Calculated properties

[DFT (r2SCAN)] ordered HgS0.75Se0.25 (space group C2/m, monoclinic): ⟨d⟩ from the Hg site to its 6 NNs = 2.796 Å
[DFT-PBEsol] ordered Cd0.5Hg0.5WO4 (space group P2, monoclinic): ⟨d⟩ from the Hg site to its 6 NNs = 2.343 Å
[DFT-PBEsol] Pb4HgS4Se (space group Cm, monoclinic): ⟨d⟩ from the Hg site to its 6 NNs = 2.955 Å
[DFT-PBE] ordered PbHgS0.5Se1.5 (space group Pm, monoclinic): ⟨d⟩ from the Hg site to its 6 NNs = 3.152 Å